DFT results

CsPO$_3$ (space group P2$_1$) by DD-r²SCANH with spin-orbit coupling -> calculated VBM–CBM gap 9.4 eV
MnBO$_3$ (space group C2/c) by DFT-r2SCAN -> maximum on-site magnetic moment 3.27 Bohr magnetons, saturation magnetic polarisation J$_s$ 0.00 T, lowest energy among non-FM spin configurations, referenced to FM -5 meV per magnetic atom